Be5Ti (P6/mmm); WC+SOC; density of states within about 0.2 eV of the Fermi level: 0.326 states/eV per atom
Au1 Ni1 Sr1 Zn1 (R3m, #160); BEEF-vdW; volume: 22.8 Å³/atom
Ca2WSeO8 (I-4); DFT-PBEsol; formation energy: -2.22 eV/atom
Al6 Cu1 Ti1 (Fm-3m, #225); DFT-PBEsol (remark: without LO-TO splitting); highest zone-center phonon frequency: 387 cm-1
Ga1 Ni2 Zn1 (Fm-3m, #225); DFT-r2SCAN; density of states within about 0.2 eV of the Fermi level: 0.530 states/eV per atom; mean Fermi velocity: 6.013 10⁵ m/s
ordered Zn0.5Hg0.5SiO3 (R3, #146); mTASK; hole mass (harmonic mean over directions): 1.618 m_e
TiNbGaAl (Pmmm), -2% biaxial strain in the (100) plane; DFT-HSE06; lowest optical phonon at the zone centre (negative if imaginary): 164.2 cm⁻¹
Ba1 Cu2 Mg1 P2 (P-3m1, #164); PET-OMat-S (machine-learned potential); formation energy: -0.60 eV/atom